Calculated properties

Task: estimate the DD-PBE0 result for one H sitting in an O vacancy of amorphous In-Ge oxide having In:Ge = 5:1 (avg. over sites) (remark: a learned potential made the glass; not checked against measurements).
Answer: reaction energy per H for filling the vacancy from H$_2$ gas (negative = favorable), charge state 0 when empty and +1 when filled, Fermi level at the CBM -0.17 eV and reaction energy per H for filling the vacancy from H$_2$ gas (negative = favorable), charge state +2 when empty and +1 when filled, Fermi level at the CBM -0.48 eV